First-principles data

Crystal & Symmetry & Functional & Remark & Conduction-band effective mass [mₑ] \\
\hline
C$_{34}$H$_{54}$Se$_{2}$ & P$\bar{1}$ & HISS & doubtful & 5.08 \\